| formula | space group | case | functional | remark | result |
|---|---|---|---|---|---|
| bare Pt(111) | - | C atom (in C9H15Pt; bonded to 2 H and C, and to Pt of the surface) of the adsorbed product of the step Pt(MeCp)Me3 → C9H15Pt* + H* (Pt(MeCp)Me3 dissociates at a C-H bond of the ring's methyl), coverage 0.94 per nm² | r²SCAN ΔSCF on r²SCAN+rVV10 geometries | its lab check passed, but had no case like this; the program warned about the relaxation's electronic state; the product may have lower forms | E_B(C 1s) (E_F = 0, calibrated to one experimental line) 283.87 eV |
| bare Mo(110) | - | C atom (bonded to 3 H and Al) of intact adsorbed AlHMe2, coverage 0.89 per nm² | RPBE ΔSCF on r²SCAN+rVV10 geometries | its lab check passed, but had no case like this; partly dissociated, with a bond stretched by over 18%; at best metastable, as a reacted form is lower | E_B(C 1s) (E_F = 0, calibrated to one experimental line) 283.56 eV |
| MgO | Fm-3m, cubic | Mg-site Na (Na_Mg), q = 0, S = 1/2, approximate Cs symmetry | HSE06 hybrid DFT | HSE06, which gave the structure, may spread the hole too far; its structure isn't quite that of the measured centre | summed spin population Σρ(Mg) -0.04 electrons; summed spin population Σρ(Na) 0.00 electrons; summed spin population Σρ(O) 1.04 electrons |
| bixbyite Y2O3 | - | Y-site Ge complexed with the H interstitial (Ge_Y–H_i), charge 0, C1 symmetry, local vibrational mode: the 3rd highest of 3, a bend or wag of H across its bond to O | PBEsol at r²SCAN's lattice | - | vibrational frequency in the harmonic approximation 704 cm⁻¹ |
| one H sitting in an O vacancy of amorphous Ga-Sn oxide having Ga:Sn = 1:1 | - | averaged over sites | HSE06 + transition-state theory with r²SCAN prefactors | a learned potential made the glass; not checked against measurements | log10(k/s⁻¹) for the lowest-barrier M–H → hydroxyl conversion at 100 °C, q = +1 -1.1; log10(k/s⁻¹) for the lowest-barrier M–H → hydroxyl conversion at 250 °C, q = +1 2.8; log10(k/s⁻¹) for the lowest-barrier M–H → hydroxyl conversion at 400 °C, q = +1 5.1 |
| single carbon adatom on the bare NiSi(010) surface indexed in the Pnma setting with b as the smallest lattice parameter | - | - | transition-state theory on RPBE with r²SCAN+rVV10's prefactor | the same calculation in r2SCAN+rVV10 missed its lab check on barriers; the thin slab distorts; the surface is metastable, as it has a lower form; the prefactor is assumed, and may be tenfold off | hopping rate per path in the second easiest direction at 25 °C 4.9e-12 s⁻¹; hopping rate per path in the second easiest direction at 100 °C 4.1e-07 s⁻¹; hopping rate per path in the second easiest direction at 250 °C 0.18 s⁻¹; hopping rate per path in the second easiest direction at 400 °C 240 s⁻¹ |
| zincblende ZnS | - | Zn-site Cr (Cr_Zn), lowest-energy configuration for each charge state | HSE06 hybrid DFT | not checked against measurements | lowest eigenvalue of the elastic dipole tensor in charge state 0 (positive for lattice expansion) -0.2 eV; P_2 (q = 0), elastic dipole tensor eigenvalue with P_1 ≤ P_2 ≤ P_3 (positive for expansion) 2.9 eV; maximum eigenvalue of the elastic dipole tensor P_ij for q = 0 (positive = expansive) 2.9 eV |
| elementary step SiH3CH3* → SiH2CH3* + H* on the F-precovered (5.1 per nm²) Si-terminated IrSi(011) surface, axes b < a < c | - | simulation cell of 1.57 nm² in the surface plane | r²SCAN+rVV10//rev-vdW-DF2 | the same calculation in rev-vdW-DF2 missed its lab check on clean surfaces' barriers | E_a of the reverse step, with the products adsorbed apart as the reference 2.00 eV |
| wurtzite AlN with Li on 8.33% of the cation sites and V on 8.33% of the cation sites | - | stress-free, one quasi-random Al40Li4V4N48 cell, uniform polarization reversal through the layered hexagonal structure | HSE06 on r²SCAN+rVV10 geometries | a structure wasn't relaxed in its final electronic state; a structure has almost no gap, so the k-mesh may be too coarse | computed energy band gap (at the transition state) 0.63 eV |
| fluorinated monoclinic HfO2(-111) surface (18.3 F/nm²) | - | surface F atom (bonded to Hf; 0.4 Å below the adsorbate-free surface's top heavy atom) beside intact adsorbed AlMe2Cl, adsorbate coverage of 0.76 per nm² | r²SCAN ΔSCF on r²SCAN+rVV10 geometries | its lab check passed, but had no case like this; the surface is metastable, as it has a lower form; a bond of the surface opens | BE(F 1s) relative to E_vac of the surface prior to adsorption (single-line experimental calibration) 691.12 eV |
| Ir(C2H4)2Cp adsorbed on Ir(111) precovered with 1.2 (Cp) per nm² | - | simulation cell of 1.61 nm² in the surface plane | rev-vdW-DF2 | - | sum of net atomic Bader charges over the adsorbate 0.01 e; adsorption-induced work function change -0.22 eV; highest harmonic vibrational frequency of the adsorbate 3156 cm⁻¹ |
| alpha-quartz SiO2 | P3221 | Ga on Si's site next to Ga on Si's site, charge -1, spin 1/2, about C1 symmetry, nucleus: O with 1 Si at 1.58 Å and 1 Ga at 1.78 Å, 2.91 Å from the atom with the most spin | DD-PBE0 on HSE06 geometries | - | ¹⁷O isotropic hyperfine coupling constant -1.88 MHz; anisotropic part b of the ¹⁷O hyperfine interaction (A∥ = a_iso + 2b) -3.08 MHz; nuclear quadrupole coupling constant of ¹⁷O -5.17 MHz; atomic spin population (Voronoi partitioning) 0.014 electrons |
| bare ruthenium (0001) substrate | - | band of the skeletal bend at CH bonded to two C and two Ru (mixed with the skeletal bend at CH bonded to two C and Ru; Ru-C stretch of CH bonded to two C and Ru; one mode per cell) at the reacting site before the step C5H5* → C5H4* + H* (earlier: Cp is adsorbed alone), lateral cell size 1.0 nm² | r²SCAN+rVV10 | such values missed their lab check in r2SCAN+rVV10 | vibrational frequency in the harmonic approximation 601 cm⁻¹; harmonic wavenumber after deuteration (H → D) 508 cm⁻¹ |
| clean InAs(110) | - | neutral Cd atom on In's site, 1.57 nm² cell | r²SCAN+rVV10 | - | Cd Bader charge, top atomic layer 0.50 e; net atomic charge of Cd from Bader analysis, second layer 0.52 e; Bader charge of Cd in the third atomic layer 0.54 e; net Bader charge on the Cd atom, fourth atomic layer 0.56 e; Bader charge of the Cd atom in the sixth atomic layer 0.56 e |
| cubic InP | F-43m, cubic | P-site C complexed with In-site Sn (C_P–Sn_In), charge 0, C3v symmetry, local vibrational mode: the highest of 2, mainly a stretch of Sn-C | RPBE at r²SCAN's lattice | - | ω_harm (64-site cell, 1 k-point) 522 cm⁻¹ |
| the reaction AlH(CH3)2* → Al(CH3)2* + H* on Al/Ir-terminated IrAl(110) precovered with 3.9 Al per nm² | - | 1.02 nm² cell | RPBE//rev-vdW-DF2 | it may split as it lands; no saddle was found on the path | forward barrier on the proposed reaction coordinate, measured from the adsorbed reactant 0.15 eV |
| amorphous phase of In-Ga-Zn-O with 3:1:2 cation stoichiometry | - | O atom (bonded to 2 In, 1 Ga and 1 Zn; 3.78 Å from the defect) at interstitial H (charge -1; as H on metal; nearest metals Zn at 1.7 Å, In at 1.9 Å, In at 2.2 Å, In at 2.8 Å and In at 3.2 Å) | r2SCAN meta-GGA | such values missed their lab check; a learned potential made the glass; usually not the lowest form at this charge | C_Q(¹⁷O) 1.53 MHz; EFG asymmetry parameter η 0.84 |
| rock-salt ZrN | Fm-3m | Ni on Zr's site | DFT (PBEsol) | not checked against measurements | relaxation volume -0.8 Å³; rate of change of formation energy with (001) in-plane biaxial tensile strain 22 meV/%; strain coefficient of the formation energy for uniaxial stress along [100], tension positive 9 meV/% |
| rutile TiO2 | P42/mnm, tetragonal | Ti-site Ir (Ir_Ti), spin-1/2 defect with charge 0, near-C_2h configuration | r²SCAN on HSE06 geometries | - | summed spin population Σρ(Ir) 0.60 electrons; summed spin population Σρ(O) 0.39 electrons; summed spin population Σρ(Ti) 0.01 electrons |
| CdTe (F-43m) with P on 6.25% of the Te sites (9.0×10²⁰ cm⁻³) | - | periodic array of neutral dopants, at the undoped r2SCAN+rVV10 lattice, no spin-orbit coupling | HSE06 on r²SCAN geometries | not checked against measurements | band velocity at the Fermi surface normalized to the undoped band's (corrected for the dopant array's band folding) 1; spectral weight of the unfolded band at the Fermi surface 91 %; P character of the band at the Fermi surface 7.9 %; contribution of the replaced host atom to the band at the Fermi surface before doping 5.3 % |
| N,N-dimethyltrimethylsilylamine on a bare TiC(100) slab | - | undissociated, 0.82 molecules/nm² | r²SCAN+rVV10 | - | adsorbate charge state from Bader charge analysis (net charge, electron gain negative) -0.07 e; work function change upon adsorption -0.77 eV |
| Ge dangling bond (backed by two Ge and one Si) with added F near the interface of SiO2 on relaxed Si0.25Ge0.75(001) | - | z = 0.5 Å into Si0.25Ge0.75, with z = 0 at interface 2 | HSE06 hybrid DFT | one site in one model | integrated spin density in charge state 0 0.00 Bohr magnetons; minimum bond length at the F atom (F–Ge bond), charge state 0 1.759 Å; intrinsic atomic orbital (IAO) partial charge of F in charge state 0 -0.54 e |
| amorphous phase of In-Ga-Zn-O with 4:2:3 cation stoichiometry | - | In atom (bonded to 5 O; to 6 O without the defect; 2.67 Å from the defect) at an O vacancy (charge +2; the missing O was bonded to 2 In, 1 Ga and 1 Zn; nearest metals In at 2.1 Å, Zn at 2.3 Å, Ga at 2.5 Å, In at 2.7 Å and In at 3.4 Å) | LAK on r²SCAN geometries | such values missed their lab check, which had only other elements; a learned potential made the glass | indium-115 quadrupolar coupling C_Q 302 MHz |
| O vacancy near the amorphous ZrO2/amorphous Al2O3 interface | - | 0.6 Å into the amorphous ZrO2 from interface 1, total charge 0, reaction: the O vacancy + H2 → 2 H on its cations | r2SCAN meta-GGA | one path at one site in one model; the H2 is bound to the site; an end point may not be fully relaxed; the start is hardly a minimum; not checked against measurements | initial-state energy relative to the isolated neutral site and gas-phase H2 0.48 eV |
| HfB2 | P6/mmm, hexagonal | Al interstitial (Al_i) | r2SCAN meta-GGA | not checked against measurements; may not be converged with the cell's size; it pushes an atom of B off its site | dissolution energy of Al, referenced to bulk Al 9.29 eV |
| adsorbate-free In2O3(111) in the bixbyite structure | - | C atom (bonded to 3 H and C; 1.5 Å above the adsorbate-free surface's top heavy atom) of intact adsorbed Hf(NEtMe)4, adsorbate coverage of 0.56 per nm² | r²SCAN ΔSCF on r²SCAN+rVV10 geometries | its lab check passed, but had no case like this | BE(C 1s) relative to E_vac of the surface prior to adsorption (single-line experimental calibration) 290.46 eV |
| crystalline InGaZnO4 (R3m) at a substitutional Ta doping level of 1.4×10²¹/cm³ (Zn-site fraction 11.1%) | - | layered Ga/Zn ordering, periodically repeated neutral impurities of C_s symmetry, r2SCAN lattice of the pure host crystal, spin-orbit coupling not included | r2SCAN meta-GGA | the same calculation in HSE06 missed its lab check; another form is close in energy, and other methods may prefer it | computed host band gap change from the same number of free electrons alone (jellium countercharge, no dopant atoms) 0.009 eV; absorption-edge blueshift for the pristine host with as many added electrons and a uniform compensating background 1.902 eV; optical effective mass m*_opt of the dopant-free host with as many extra electrons and a uniform neutralizing background 0.632 mₑ; bare free-carrier plasmon energy of the impurity-free host with the same number of added electrons in jellium 2.44 eV |
| Si(100)-(2×1) with the dangling bond of each dimer atom saturated by H | - | band of the skeletal bend at C bonded to two C and O (mixed with the skeletal bend at Ir bonded to four O and Si; the 4th highest in wavenumber of 4 such; 2 modes per cell) at the reacting site after the step Si-H* + Ir(acac)3 → Si-Ir(acac)2* + Hacac, lateral cell size 1.2 nm² | r²SCAN+rVV10 | not checked against measurements; the product may have lower forms | integrated IR absorption intensity per cell, polarised along the surface normal 0.0 km/mol |
| diamond (C) | - | substitutional Sn complexed with a C vacancy (Sn_C–v_C), charge +1, spin 1/2, about C2h symmetry, nucleus: C with 4 C at 1.51 to 1.55 Å, 1.51 Å from the atom with the most spin, mean of 2 alike | PBEsol on HSE06 geometries | not a gapped ground state in this method | ¹³C isotropic hyperfine parameter a_iso -5.22 MHz; axial component b of the carbon-13 hyperfine tensor (A∥ = a + 2b) 0.72 MHz; atomic spin population (Voronoi partitioning) 0.003 electrons |
| BN | F-43m | Ru on B's site, charge +1 | PBEsol (partly with r²SCAN force constants) + T-matrix | not checked against measurements; the defect's scattering is probably a little low; a charged defect's resonance can depend on the cell's size; from a small supercell, whose images affect the defect strongly | lowest frequency of resonant phonon scattering, identified from phase shifts, sharp or broad 4.9 THz |
| P substituting for Si at the coincidence interface of tetragonal MoSi2(110) with Ta-terminated WC-type TaN(0001) | - | substituting on the most compressed Si site, one solute atom per 0.71 nm², matched at 4:9 surface cells, rotated by 0.1°, TaN strained by 2.8% and 2.5% | r2SCAN meta-GGA | not checked against measurements; an idealized interface, with no sites tried inside the TaN | energy of the segregated solute minus that of the solute on a substitutional site in bulk MoSi2 0.02 eV |
| otherwise H-saturated Ge(001)(2×1) | - | reaction BCl2* + H* → BCl* + HCl(g) (elimination from an adsorbed fragment; the group's Cl leaves with the other site's H, and its B atom bonds to that site) at neighbouring atoms of two dimers in one row (Ge-BCl2 and Ge-H), 2.56 nm² slab cell | ωB97M-V//r²SCAN+rVV10 | not checked against measurements; a higher saddle may lie on the way | E_act 3.19 eV; backward barrier from the adsorbed products 0.84 eV |